{"compound": "Ag8In3", "space_group": "#12", "method": "LDA", "remark": "doubtful: it includes the strain energy of another functional's geometry", "energy of formation [eV/atom]": -0.04}
{"compound": "La2Au4Al3Si", "space_group": "P-4m2", "system": "Zn substituting for Au (site 1 of 3), 1 in 16", "method": "r²SCAN", "lattice constant a [Å]": 4.423, "lattice constant c [Å]": 10.43, "mean distance from the doped site to its 4 nearest neighbours [Å]": 2.618, "change in volume per atom [%]": -0.295}
{"compound": "NiV2O6", "space_group": "#38", "system": "Ti-on-vanadium substitution (7-fold site), 1 out of 8", "method": "HSE06", "calculated widest gap near the Fermi level [eV]": 1.654, "calculated gap between filled and empty levels [eV]": 0.084, "net spin moment of the cell [μB]": 6.999, "largest spin moment on one atom [μB]": 1.704}
{"compound": "anti-CdI2-type Ti2O", "space_group": "P-3m1", "system": "W substituting for Ti, 1 in 18", "method": "PBEsol+DMFT", "largest lasting moment of a d shell in the paramagnet [μB]": 0.100, "largest instantaneous moment of a d shell [μB]": 1.577}
{"compound": "ScIr2In", "space_group": "#123", "method": "PBEsol", "density of states within about 0.4 eV of the Fermi level [states/eV per atom]": 0.228}
{"compound": "LaNiCuGa(11-20)", "space_group": "#160", "system": "10.5 Å slab", "method": "r²SCAN+rVV10", "density of states within about 0.2 eV of the Fermi level [states/eV per atom]": 0.761}
{"compound": "HfZr3NbN5(110)", "space_group": "#107", "system": "6.8 Å slab", "method": "LDA", "remark": "doubtful: it includes the strain energy of another functional's geometry", "surface energy [J/m2]": 1.92}
{"compound": "AuAgPd2In2", "space_group": "Cm", "method": "AM05", "calculated band gap [eV]": 0.00}